Calculated properties

dimolybdenum carbide (Pbcn), fluorine trapped by the carbon vacancy, F coordination: 4 Mo + 2 C; PBEsol on rescaled r²SCAN geometries (remark: not checked against measurements); binding energy of interstitial fluorine to the vacancy excluding ZPE (positive for attraction) 0.78 eV; trapping energy of interstitial fluorine at the vacancy (positive if trapping is favourable, including r2SCAN zero-point energy) 0.74 eV
zircon-type hafnium silicate, vanadium at the hafnium position, total spin moment of 2 μB in the -1 charge state and 3 μB in the -2 charge state; DD-r²SCAN; double acceptor level (-1/-2) above E<sub>v</sub> 5.68 eV; double acceptor level (-1/-2) below E<sub>c</sub> 2.90 eV
amorphous Ga-Zn-O with Ga:Zn = 1:1, Zn atom (bonded to 4 O; 2.53 Å from the defect) at interstitial H (charge +1; as a hydroxyl; nearest metals Zn at 2.2 Å, Zn at 2.5 Å, Ga at 2.7 Å, Zn at 2.7 Å and Ga at 2.8 Å); r2SCAN (remark: not checked against measurements; a learned potential made the glass; includes a lasting rearrangement of the glass; without the cell's charged background, about 0.2 eV higher per unit of positive charge; with the core hole its sign may differ); Zn 1s binding energy shift without final-state effects, relative to the Zn average in the defect-free film 0.43 eV; initial-state ΔBE(Zn 1s) vs. the same atom without the defect 0.30 eV
amorphous In-Ga-O with In:Ga = 2:1, metal with a share of the trapped electrons at an O vacancy (charge 0); r2SCAN (remark: such values missed their lab check, which had only other elements; a learned potential made the glass; some sites may ionize in a larger cell; some sites aren't minima in HSE06; some sites include a lasting rearrangement of the glass); site-averaged magnitude of C_Q for ¹¹⁵In coordinated to 5 O (19 sites) 180 MHz
IrCl(CO)<sub>3</sub> + SiH<sub>2</sub>Cl<sub>2</sub> → Ir(SiHCl<sub>2</sub>)(CO)<sub>3</sub> + HCl (silylation, gas phase); transition-state theory with Eckart tunneling on PW6B95-D3(BJ)//ωB97X-D3(BJ) (remark: not checked against measurements); log₁₀ of the rate coefficient in cm³ molecule⁻¹ s⁻¹ at 100 °C in the high-pressure limit -22.7; log₁₀ of the rate coefficient in cm³ molecule⁻¹ s⁻¹ at 200 °C in the high-pressure limit -21.0; log₁₀ of the rate coefficient in cm³ molecule⁻¹ s⁻¹ at 300 °C in the high-pressure limit -19.9; log₁₀ of the rate coefficient in cm³ molecule⁻¹ s⁻¹ at 400 °C in the high-pressure limit -19.1
a-HfO<sub>2</sub>/a-InGaZnO<sub>4</sub> stack, Hf atom (bonded to 6 O at 1.96 to 2.41 Å; 2.8 Å from the defect's centre; 4.6 Å into the amorphous HfO2 from the interface) at interstitial H (charge +1; 3.3 Å into the amorphous HfO2 from the interface) in a stack; HSE06 ΔSCF (remark: atoms' shifts narrowly missed their lab check; one small model of the interface; the frozen core made Hf's shifts 21% too large in test molecules); Hf 4f XPS peak shift toward higher binding energy from the average position inside the amorphous HfO<sub>2</sub> before the defect is introduced 0.29 eV
protolytic elimination of HCl from SiH<sub>2</sub>ClNH<sub>2</sub> + NH<sub>3</sub> to form SiH<sub>2</sub>(NH<sub>2</sub>)<sub>2</sub> in the gas phase; PW6B95-D3(BJ)//ωB97X-D3(BJ) (remark: the same calculation in ωB97M-V missed its lab check on activation energies; the saddle lies below the separated products); singlet TS enthalpy relative to isolated reactants (T = 298 K) 34.9 kJ/mol
the aqueous cleavage of the Si-O bond of Si(OH)2-O in the ring Si(OH)2O(SiH2O)3 (a cluster model of SiO2) by HF2⁻ with NH4⁺, 3 further explicit waters, etchant at 1 mol/L, its parts already together, associative path; r²SCAN-D4/SMD//B3LYP-D4 (remark: this method missed its lab check; in ωB97M-V/SMD it lies below a neighboring minimum, so is no barrier from that side); G(TS2) − G(separated reactants) for H transfer at 25 °C 31.8 kJ/mol
the aqueous cleavage of the Si-N bond of SiF2-NH in the ring SiF2NH(SiH2NH) (a cluster model of silicon nitride) by OH⁻, 3 further explicit waters, etchant at 1 mol/L, associative path; ωB97M-V/C-PCM//B3LYP-D4 (remark: this method missed its lab check; the change with temperature is unreliable; ωB97M-V's Si-N barriers are far below those from measured etch rates); decadic logarithm of the Eyring–Polanyi rate per bond in s⁻¹ at 80 °C with etchant at 1 mol dm⁻³ 5.8
Al(N(CH3)2)F2 adsorbed on Al-terminated Ni2Al3(10-11); rev-vdW-DF2; shortest bond from adsorbate Al to surface Al 2.52 Å; d(N_ads–Al_surf), shortest 2.02 Å; d(F_ads–Al_surf), shortest 1.88 Å; Al–N bond length in the adsorbate 1.99 Å; C–N bond length in the adsorbate 1.49 Å; r<sub>max</sub>(Al–F), adsorbate-internal bonds 1.86 Å
zircon (ZrSiO<sub>4</sub>), complex of fluorine at the oxygen position and a vacancy on the oxygen sublattice (F<sub>O</sub>–V<sub>O</sub>), charge -2, spin 1/2, about Cs symmetry, nucleus: Zr with 6 O at 2.11 to 2.33 Å and 1 F at 2.26 Å, 3.38 Å from the atom with the most spin; r²SCAN on HSE06 geometries; net spin within the atom's Voronoi cell 0.027 electrons
silver (Fm-3m), C bound to a monovacancy, C coordinated by 6 Ag; r2SCAN; q<sub>Bader</sub>(C) -0.69 e; volume of the C atom's Bader basin 9.3 Å³